First-principles data

PBE+D3(BJ) gives LiCH3O3 in Pna21 (-1% biaxial strain in the (001) plane) (remark: doubtful) an electron effective mass m* of 2.94 mₑ.
r2SCAN predicts that tetragonal Ruddlesden-Popper Sr3Hf2O7 (at 4.5 GPa) has an electron effective mass m* of 0.50 mₑ.
PBEsol predicts that Al3GaSb2As2 in Cmm2 (+3.6% biaxial strain in the (001) plane, other dimensions held) (remark: doubtful: the gap is so narrow that the bands may be inverted) has an electron effective mass m* of 0.03 mₑ.
PBEsol gives rhombohedral NiO in No. 166 (+2.4% uniaxial strain along [0001], other dimensions held) (remark: doubtful: the k-points may have missed a band edge, or a crossing of bands) an electron effective mass m* of 0.90 mₑ.